| compound | symmetry | theory | result | lab value |
|---|---|---|---|---|
| InGaTe$_{2}$ | Pm | HSE06+D3 | average volume per atom 31.2 Å3/atom | - |
| InSiHS | P-3m1 | r²SCAN | optical dielectric constant calculated with r2SCAN 5.87 | - |
| BiAlO$_{3}$ | R3m | HSE06 | calculated band gap 4.04 eV | - |
| AgYTe2 | P3m1 | r²SCAN | calculated density 5.88 g/cm³; formation energy with respect to competing phases 18 meV atom⁻¹; cohesion energy 3.96 eV per atom | density 6.6 g/cm³ (trigonal, CuScS2 type, X-ray) |